First-principles data

Cs₃BAs₂ (space group C2/c, No. 15) was studied in r2SCAN+rVV10, where its average phonon frequency of the Cs atoms equals 54 cm^-1, its average phonon frequency of the B atoms equals 531 cm^-1 and its average phonon frequency of the As atoms equals 119 cm^-1.

Within r2SCAN meta-GGA, LaPd (space group Cmcm, No. 63) is found to have an average phonon frequency of the La atoms of 86 cm^-1 and an average phonon frequency of the Pd atoms of 81 cm^-1.

Within r2SCAN meta-GGA, MgUB₂O₇ (space group Pbcm, No. 57) is found to have an average phonon frequency of the Mg atoms of 320 cm^-1, an average phonon frequency of the U atoms of 152 cm^-1, an average phonon frequency of the B atoms of 903 cm^-1 and an average phonon frequency of the O atoms of 482 cm^-1.

Cu₂MgIn₂S₅ (space group Cm, No. 8) was studied in r2SCAN meta-GGA, where its average phonon frequency of the Cu atoms equals 106 cm^-1, its average phonon frequency of the Mg atoms equals 259 cm^-1, its average phonon frequency of the In atoms equals 124 cm^-1 and its average phonon frequency of the S atoms equals 258 cm^-1.

YNiSn (space group Pnma, No. 62) was studied in r2SCAN meta-GGA, where its average phonon frequency of the Y atoms equals 133 cm^-1, its average phonon frequency of the Ni atoms equals 145 cm^-1 and its average phonon frequency of the Sn atoms equals 133 cm^-1.

Within r2SCAN meta-GGA, YCo₂Si₂ (space group I4/mmm, No. 139) is found to have an average phonon frequency of the Y atoms of 155 cm^-1, an average phonon frequency of the Co atoms of 239 cm^-1 and an average phonon frequency of the Si atoms of 346 cm^-1.

CsH₂PO₂ (cesium hypophosphite) (space group Pnma, No. 62) was studied in r2SCAN meta-GGA, where its average phonon frequency of the Cs atoms equals 57 cm^-1, its average phonon frequency of the H atoms equals 1338 cm^-1, its average phonon frequency of the P atoms equals 471 cm^-1 and its average phonon frequency of the O atoms equals 407 cm^-1.

pyrochlore Ca₂Ru₂O₇ was studied in r2SCAN meta-GGA, where its average phonon frequency of the Ca atoms equals 196 cm^-1, its average phonon frequency of the Ru atoms equals 248 cm^-1 and its average phonon frequency of the O atoms equals 416 cm^-1.

alpha-cobalt sulfate was studied in r2SCAN+U, where its average phonon frequency of the Co atoms equals 193 cm^-1, its average phonon frequency of the S atoms equals 688 cm^-1 and its average phonon frequency of the O atoms equals 525 cm^-1.

Mg₂SiO₄ (magnesium orthosilicate) (space group Fddd, No. 70) was studied in r2SCAN meta-GGA, where its average phonon frequency of the Mg atoms equals 289 cm^-1, its average phonon frequency of the Si atoms equals 598 cm^-1 and its average phonon frequency of the O atoms equals 493 cm^-1.

FeCrV4O12 (space group C2) was studied in r2SCAN+U, where its average phonon frequency of the Fe atoms equals 229 cm^-1, its average phonon frequency of the Cr atoms equals 305 cm^-1, its average phonon frequency of the V atoms equals 369 cm^-1 and its average phonon frequency of the O atoms equals 439 cm^-1.

Within r2SCAN+rVV10, Ba2ZnP2 (space group Ibam) is found to have an average phonon frequency of the Ba atoms of 83 cm^-1, an average phonon frequency of the Zn atoms of 143 cm^-1 and an average phonon frequency of the P atoms of 207 cm^-1.

beta-lanthanum disulfide was studied in r2SCAN meta-GGA, where its average phonon frequency of the La atoms equals 111 cm^-1 and its average phonon frequency of the S atoms equals 225 cm^-1.

Within r2SCAN meta-GGA, MgAlO(PO₄) (space group P2₁/c, No. 14) is found to have an average phonon frequency of the Mg atoms of 322 cm^-1, an average phonon frequency of the Al atoms of 492 cm^-1, an average phonon frequency of the P atoms of 663 cm^-1 and an average phonon frequency of the O atoms of 527 cm^-1.

LaY₃O₆ (space group C2, No. 5) was studied in r2SCAN meta-GGA, where its average phonon frequency of the La atoms equals 151 cm^-1, its average phonon frequency of the Y atoms equals 192 cm^-1 and its average phonon frequency of the O atoms equals 381 cm^-1.

Within r2SCAN+U, ZnAlCrO4 (space group Imma) is found to have an average phonon frequency of the Zn atoms of 196 cm^-1, an average phonon frequency of the Al atoms of 418 cm^-1, an average phonon frequency of the Cr atoms of 337 cm^-1 and an average phonon frequency of the O atoms of 511 cm^-1.

Ba₂(NO₃)(OH)₃ (space group P6̄2m, No. 189) was studied in r2SCAN meta-GGA, where its average phonon frequency of the Ba atoms equals 100 cm^-1, its average phonon frequency of the N atoms equals 925 cm^-1, its average phonon frequency of the H atoms equals 1566 cm^-1 and its average phonon frequency of the O atoms equals 373 cm^-1.

NiTa2Te2O10 (space group P-1) was studied in r2SCAN+U, where its average phonon frequency of the Ni atoms equals 198 cm^-1, its average phonon frequency of the Ta atoms equals 181 cm^-1, its average phonon frequency of the Te atoms equals 182 cm^-1 and its average phonon frequency of the O atoms equals 451 cm^-1.

Within r2SCAN meta-GGA, Mg₃PtO₂(BO₃)₂ (space group C2/m, No. 12) is found to have an average phonon frequency of the Mg atoms of 323 cm^-1, an average phonon frequency of the Pt atoms of 209 cm^-1, an average phonon frequency of the B atoms of 898 cm^-1 and an average phonon frequency of the O atoms of 525 cm^-1.

Ba₂SrCaS₄ (space group P2/m, No. 10) was studied in r2SCAN+rVV10, where its average phonon frequency of the Ba atoms equals 94 cm^-1, its average phonon frequency of the Sr atoms equals 123 cm^-1, its average phonon frequency of the Ca atoms equals 159 cm^-1 and its average phonon frequency of the S atoms equals 192 cm^-1.

Within r2SCAN meta-GGA, Fe₂VSi (space group Fm3̄m, No. 225) is found to have an average phonon frequency of the Fe atoms of 232 cm^-1, an average phonon frequency of the V atoms of 258 cm^-1 and an average phonon frequency of the Si atoms of 328 cm^-1.

Within r2SCAN meta-GGA, Ruddlesden-Popper strontium orthotitanate (space group I4/mmm, No. 139) is found to have an average phonon frequency of the Sr atoms of 138 cm^-1, an average phonon frequency of the Ti atoms of 317 cm^-1 and an average phonon frequency of the O atoms of 376 cm^-1.

PdSe₂Br₆ (space group P1̄, No. 2) was studied in r2SCAN+rVV10, where its average phonon frequency of the Pd atoms equals 147 cm^-1, its average phonon frequency of the Se atoms equals 167 cm^-1 and its average phonon frequency of the Br atoms equals 100 cm^-1.

CaAgP (space group Pnma, No. 62) was studied in r2SCAN meta-GGA, where its average phonon frequency of the Ca atoms equals 184 cm^-1, its average phonon frequency of the Ag atoms equals 82 cm^-1 and its average phonon frequency of the P atoms equals 228 cm^-1.

NaLi2AsO4 (space group Pmn21) was studied in r2SCAN meta-GGA, where its average phonon frequency of the Na atoms equals 197 cm^-1, its average phonon frequency of the Li atoms equals 421 cm^-1, its average phonon frequency of the As atoms equals 329 cm^-1 and its average phonon frequency of the O atoms equals 455 cm^-1.

Within r2SCAN meta-GGA, RhSi (rhodium silicide) (space group P2₁/c, No. 14) is found to have an average phonon frequency ⟨ω⟩ of 248 cm^-1, a TD derived from the average phonon frequency of 476 K, a maximum phonon gap of 0 cm^-1, a zero-point energy correction of 46.2 meV atom⁻¹ and a gravimetric heat capacity at constant volume (298 K) of 0.334 J g⁻¹ K⁻¹.

Within r2SCAN+rVV10, K₈Bi₂Se (space group Immm, No. 71) is found to have an average phonon frequency of the K atoms of 94 cm^-1, an average phonon frequency of the Bi atoms of 52 cm^-1 and an average phonon frequency of the Se atoms of 76 cm^-1.

Within r2SCAN+rVV10, EuMg2Sb2 (space group P-3m1) is found to have an average phonon frequency of the Eu atoms of 79 cm^-1, an average phonon frequency of the Mg atoms of 216 cm^-1 and an average phonon frequency of the Sb atoms of 107 cm^-1.

Ba₂MgP₂ (space group Ibam, No. 72) was studied in r2SCAN+rVV10, where its average phonon frequency of the Ba atoms equals 79 cm^-1, its average phonon frequency of the Mg atoms equals 254 cm^-1 and its average phonon frequency of the P atoms equals 202 cm^-1.

Within r2SCAN+rVV10, RbCeTe2 (space group R-3m) is found to have an average phonon frequency of the Rb atoms of 74 cm^-1, an average phonon frequency of the Ce atoms of 101 cm^-1 and an average phonon frequency of the Te atoms of 88 cm^-1.

Within r2SCAN meta-GGA, Lu5Ru2O12 (space group C2/m) is found to have an average phonon frequency of the Lu atoms of 135 cm^-1, an average phonon frequency of the Ru atoms of 278 cm^-1 and an average phonon frequency of the O atoms of 439 cm^-1.

LaAgTe₂ (space group P2₁/c, No. 14) was studied in r2SCAN+rVV10, where its average phonon frequency of the Ag atoms equals 84 cm^-1, its average phonon frequency of the La atoms equals 94 cm^-1 and its average phonon frequency of the Te atoms equals 102 cm^-1.